Simulation summary

YVO4 (I41/amd), +1.5% uniaxial strain along [001] by r2SCAN => average Poisson strain -0.435 %
AgSrO2 (P4/mmm, #123), ε_[001] = +0.8%, uniaxial by r2SCAN => average Poisson strain -0.058 %
1T-NbTe2 (P-3m1), -1% uniaxial strain along [1-100] by r2SCAN+D3(BJ) => average Poisson strain 0.260 %
Pd4PtNiMg6 (I4/mmm, #139), ε_[001] = -1.6%, uniaxial by r2SCAN => average Poisson strain 0.687 %
anti-NiAs-type NbN, ε_[0001] = +0.8%, uniaxial by r2SCAN => average Poisson strain -0.148 %
SnZr2S2Se4 (P3m1, #156), ε_[11-20] = +1.2%, uniaxial by r2SCAN+D3(BJ) => average Poisson strain -0.254 %
γ-AlTi, ε_[001] = -1%, uniaxial by r2SCAN => average Poisson strain 0.308 %
Co2PtPdSi2 (P4mm), +0.75% uniaxial strain along [110] by r2SCAN => average Poisson strain -0.206 %
Al3CuFe2 (P4/mmm, #123), ε_[110] = -1.5%, uniaxial by PBEsol => average Poisson strain 0.432 %
CuHfSc2 (P4/mmm, #123), ε_[001] = -1%, uniaxial by r2SCAN => average Poisson strain 0.321 %
α-Zr2N2S, ε_[0001] = -1.6%, uniaxial by r2SCAN => average Poisson strain 0.390 %
InGaAl2O6 (R-3), +1% uniaxial strain along [0001] by r2SCAN => average Poisson strain -0.142 %